Computed values

Calculations on a 2D slab of GeInSbTe4 in R3m (2 ML) with optPBE-vdW (remark: doubtful) yield an E_vac − E_VBM of 5.5 eV.
With HISS, we obtain for Ir8Rh2Co in C2/m a computed E_g of 0.0 eV.
Calculations on the (1 1 0) facet of FeV2W in Fm-3m (film 8.3 angstroms in thickness) with DFT-r2SCAN (remark: doubtful: a missing or small moment may come from starting with too little spin, or none) yield a WF of 4.8 eV.
With PET-MAD-S 1.6 (machine-learned potential), we obtain for neutral Ge on the Pt site in GeIrPt in F-43m (24-atom supercell, referenced to the pure elements) an E_f of 2.1 eV.
With DFT (LDA), we obtain for Li substituting for Sc in wolframite-type ScTaO4 in P2/c (1 in 4) (remark: doubtful: the run may have ended in a false, metastable or unconverged electronic or spin state) a net magnetic moment of the simulation cell (spin only) of 2 μB.
Calculations on C substituting for P (site 3 of 6) in In5Al2NP6 in P1 (1 in 12) with DFT-HSE06 (remark: doubtful) yield an energy of substitution of 3.3 eV.
With DFT-PBEsol, we obtain for Sb incorporated on the Sn sublattice in CdMg3O8Sn2 in C2/m (1/4 substitution) an energy of substitution of 1.7 eV.
Calculations on a neutral Rh vacancy defect (site 3 of 3) in IrRh2W in Amm2 (32-site supercell) with DFT-r2SCAN yield a mean radial shift ⟨Δr⟩ of the defect's first neighbours (negative if inward) of -0.040 angstrom and a largest host-atom relaxation distance of 0.080 angstrom.